DFT results

With DFT (r2SCAN), we obtain for rhombohedral C3 Si1 W8 (R-3m, no. 166) a crystal density of 15.88 g/cm3, a mean nearest-neighbor separation of 2.175 Å, an a-axis length of 6.063 Å, a length of lattice vector c of 15.12 Å and a mean first-shell distance at the W site of 2.164 Å.
With DFT-PBEsol, we obtain for tetragonal Mn3 Ni4 Pd1 (I4/mmm, no. 139) a crystal density of 9.372 g/cm3, a mean nearest-neighbor separation of 2.442 Å, an a-axis length of 3.533 Å, a length of lattice vector c of 14.37 Å and a mean Pd-site bond distance (CN = 12) of 2.570 Å.